DFT results

r²SCAN gives orthorhombic Eu2SeTe (space group Pmmn, #59) a formation energy from the elements of -2.15 eV/atom.
LDA predicts that trigonal GaAl3B2As6 (space group P3m1, #156) (remark: doubtful: it includes the strain energy of another functional's geometry) has a formation energy from the elements of -0.11 eV/atom.
PET-OMat-S (machine-learned potential) predicts that orthorhombic RuPdSi2 (space group Pmc21, #26) has a formation energy from the elements of -0.59 eV/atom.
r²SCAN gives AgPdAl2 (space group Fm-3m) a formation energy from the elements of -0.45 eV/atom.